Simulation summary

[RPBE on r2SCAN geometries] AlN(0001), with three F for every four top Al atoms, recoil ejection of AlF2 from the surface, kick along the outward normal to the group AlF2 as a whole with ligands that it shared with its neighbours, which has 3 Al-N and 2 F-Al bonds to the surface and whose Al lies 1.69 Å below the highest atom, 1.00 nm² cell at 0 K (remark: not checked against measurements): energy to remove a neutral AlF2 fragment to infinity without any relaxation = 11.71 eV
[hybrid DFT (HSE06)] zinc-blende BN, sulfur–vacancy complex (SN–VB), charge -1, spin 1/2, about C3v symmetry, nucleus: B with 4 N at 1.55 to 1.57 Å, 6.09 Å from the atom with the most spin, mean of 3 alike (remark: in a test radical the isotropic part was over 25% off the all-electron value): smallest-magnitude principal value of the ¹¹B hyperfine tensor = 0.74 MHz, boron-11 HFC principal value (second largest in magnitude) = 0.80 MHz, largest-magnitude principal value of A(¹¹B) = 1.78 MHz, core-polarization contribution to the ¹¹B isotropic hyperfine coupling constant = -0.17 MHz